At the rVV10 level, Cs₂AgF₅ (space group No. 123) (remark: doubtful: it includes the strain energy of another functional's geometry) shows a formation energy of -2.1 eV/atom.
According to HSE06 hybrid DFT, La2Fe2Al2C (space group C2/m) has a formation energy of 0.1 eV/atom.
At the DFT (PBEsol) level, Os₂B₃ (space group No. 194) shows a formation energy of -0.3 eV/atom.
At the HSE06 hybrid DFT level, Al₃P₂As (space group No. 119) shows a formation energy of -0.7 eV/atom.
At the HSE06 hybrid DFT level, Ag₂CaSiSSe₃ (space group No. 8) (remark: doubtful: it includes the strain energy of another functional's geometry) shows a formation energy of -0.8 eV/atom.
According to HSE06 hybrid DFT, Zr₂VC₂N (space group No. 139) has a formation energy of -1.0 eV/atom.
At the r2SCAN meta-GGA level, Ca₄PbTeSe₄ (space group No. 87) shows a formation energy of -1.9 eV/atom.
At the r2SCAN meta-GGA level, MgIn₂ZrN₄ (space group No. 121) shows a formation energy of -0.7 eV/atom.